* orthorhombic calcium zirconate in Pnma, orthorhombic, C(O) (3-fold site), 1 of 24 replaced: r2SCAN+rVV10 substitution energy E_sub 9.27 eV
* Ti5ZnGa2 in I4/mmm, (100) surface, 4.0 Å film: LDA density of states within about 0.2 eV of the Fermi energy 1.477 states/eV per atom